Simulation summary

According to DD-RSH-CAM, Ir replacing Y in rhombohedral YOF has a dNN(Ir–O) at q = +4 of 1.71 Å, an off-centre displacement of the Ir atom at charge +4 of 0.22 Å, a dNN(Ir–O) at q = +3 of 1.72 Å, an off-centre displacement of the Ir atom at charge +3 of 0.26 Å, a dNN(Ir–O) at q = +2 of 1.83 Å and an off-centre displacement of the Ir atom at charge +2 of 0.28 Å.
At the DFT (r2SCAN) level, Ir on Cu's site in Cu2O [Pn-3m] shows a dNN(Ir–O) at q = +2 of 1.97 Å, an off-centre displacement of the Ir atom at charge +2 of 0.01 Å, a dNN(Ir–O) at q = 0 of 2.02 Å, an off-centre displacement of the Ir atom at charge 0 of 0.00 Å, a dNN(Ir–O) at q = -1 of 2.07 Å and an off-centre displacement of the Ir atom at charge -1 of 0.01 Å.
At the DD-RSH-CAM level, Ir replacing Ti in tetragonal BaTiO3 [P4mm] (remark: the perfect host is probably unstable at 0 K) shows a dNN(Ir–O) at q = 0 of 1.99 Å, an off-centre displacement of the Ir atom at charge 0 of 0.15 Å, a dNN(Ir–O) at q = -1 of 2.07 Å and an off-centre displacement of the Ir atom at charge -1 of 0.15 Å.